Simulation summary

Within DFT (PBEsol), an isolated Mo adatom on Cu(111) with 25% Cr in the top layer (remark: functionals disagree on its spin; the added element's arrangement is assumed) is found to have an energy change on exchange with a surface atom of 0.241 eV.